* cubic lead titanium oxide (Pm-3m), started as Pmmm: PBE0 (remark: doubtful: it includes the strain energy of another functional's geometry) E − E(Pm-3m) -0.01 meV per atom
* strontium zirconium oxide (R3m): DFT (PBE) E − E(Pm-3m) -2.63 meV per atom
* cubic PbHfO3 (Pm-3m), started as Pmmm: PW91 (remark: doubtful: it includes the strain energy of another functional's geometry) E − E(Pm-3m) -0.02 meV per atom